{"formula": "the reaction Mo(PF3)4* → Mo(PF3)3* + PF3* on Si-terminated Mo5Si3(110)", "xc": "harmonic transition-state theory on optB88-vdW//rev-vdW-DF2", "remark": "the same calculation in rev-vdW-DF2 missed its lab check on barriers; no saddle was found on the path", "log10 of the forward rate constant in s⁻¹ (200 °C)": 3.0, "log10 of the forward rate constant in s⁻¹ (300 °C)": 4.7, "log10 of the forward rate constant in s⁻¹ (400 °C)": 5.9, "log10 of the backward rate constant in s⁻¹ (300 °C, per site at unit coverages)": -3.1}